DFT results

formula; symmetry; functional; result
HgHfF6; R-3, rhombohedral; PBEsol; "arithmetic mean of the Voigt and Reuss shear moduli 7.13 GPa; Young's modulus (Voigt–Reuss–Hill average) 14.71 GPa; elastic stiffness constant C11 13.89 GPa; elastic stiffness constant C12 -5.74 GPa; elastic stiffness constant C13 5.47 GPa"
InAlS2; C2/c, monoclinic; PBEsol; electron effective mass m* 0.19 mₑ